First-principles data

When a (100) film of Pd4Au4Ag (about 8 Å thick (on the ordered crystal's own axes), with Ni for the outermost Au) is calculated with r2SCAN meta-GGA, the net magnetization is 0.36 μB/atom. When a neutral Co vacancy (V_Co) (site 5 of 5) in TiTaRuCo5 [Pmm2, #25] (32-atom supercell) is calculated with DFT (PBEsol), the density of electronic states g(E) within roughly 0.4 eV on either side of the Fermi level is 1.257 states/eV per atom, the spin polarization around the Fermi energy is -6.72 %, the net μ_spin per cell is 2.808 μB and the maximum local spin moment is 0.512 μB.